DFT results

When the orthorhombic Mg3S2Se(0 1 0) surface (Immm, orthorhombic) (13.2 Å thick layer) is calculated with r²SCAN+D4, the valence band maximum below the vacuum level is 5.3 eV. When TiAl3-type Pd3In (I4/mmm, tetragonal) is calculated with optPBE-vdW (remark: doubtful: the average over energy may be far from the value at the Fermi level itself, and can even change the other way), the mean density of states in a window of roughly ±0.4 eV centred on EF is 0.547 states/eV per atom. We ran PBEsol on CrV2MoN4 (P3m1) and found that its lowest zone-centre optic mode frequency (negative when imaginary) is 157.5 cm^-1. We ran r2SCAN on LiGaSi2O6 clinopyroxene (C2/c, monoclinic) and found that its calculated maximum gap around the Fermi energy is 5.386 eV and its calculated HOMO-LUMO gap is 5.386 eV. When hexagonal Ta4AuC2As (P-6m2, hexagonal) is calculated with PBEsol, the compression modulus is 235 GPa. We ran SG4 on barium at the potassium position (Ba_K) in cubic K2LaRuO6 (Fm-3m, cubic) (on 1 of 6 sublattice sites) and found that its mean density of states in a window of roughly ±0.4 eV centred on EF is 0.528 states/eV per atom. We ran BEEF-vdW on the rhombohedral Ba2AuP(11-20) surface (R3m, rhombohedral) (4.6 Å thick layer) and found that its EA is 2.2 eV. We ran r2SCAN on zirconium at the titanium position (Zr_Ti) in monoclinic HfTiGe4 (C2/m, monoclinic) (on 1 of 6 sublattice sites) and found that its mean density of states in a window of roughly ±0.4 eV centred on EF is 0.509 states/eV per atom. When phosphorus at the boron position (P_B) (6-fold site) in hexagonal Ru2B3 (P63/mmc, hexagonal) (on 1 of 24 sublattice sites) is calculated with HSE06, the energy of substitution is 0.7 eV. When tetragonal CaHfV2O8 (I-4m2, tetragonal) is calculated with PBEsol, the static k value is 14. We ran PBEsol on the rhombohedral Nb3W2Mo2(10-11) surface (R-3m, rhombohedral) (11.5 Å thick layer) and found that its surface formation energy is 3.5 J/m². We ran r2SCAN on SrIn2P2 (C2/m) and found that its a is 7.150 angstrom, its unit cell dimension b is 4.129 angstrom, its lattice parameter c is 9.273 angstrom, its theoretical density is 4.760 g/cc, its average nearest-neighbor distance is 2.727 angstrom and its average distance from Sr to its 6 nearest neighbors is 3.082 angstrom. When magnesium at the germanium position (Mg_Ge) (site 2 of 3) in trigonal IrGe4 (P3121, trigonal) (on 1 of 24 sublattice sites) is calculated with PET-MAD-S 1.6 (machine-learned potential), the energy of substitution is -0.2 eV. When CuGa2AsSe2 (Cmc21) is calculated with PBEsol, the elastic-constant Debye temperature TD is 274.8 K. We ran PBEsol on the monoclinic YScO4(0 1 0) surface (Cm, monoclinic) (5.3 Å thick layer) and found that its valence band maximum below the vacuum level is 4.0 eV. When the tetragonal Sc2NiGa(1 1 0) surface (P4/mmm, tetragonal) (6.8 Å thick layer) is calculated with LDA, the E_vac − EF is 4.0 eV.